DFT results

formula & symmetry & case & functional & result \\
\hline
AuLiAl₄ intermetallic & Cccm, #66 & - & DFT-PBEsol & average volume per atom 16.1 Å³/atom \\
Mg2Pt & P6222 & -1% biaxial strain in the (10-10) plane & DFT-r2SCAN & DOS near E_F (about ±0.4 eV) 0.326 states/eV per atom; energy relative to the unstrained structure 1.979 meV atom⁻¹; ⟨σ_∥⟩ (tension positive) -1.734 GPa \\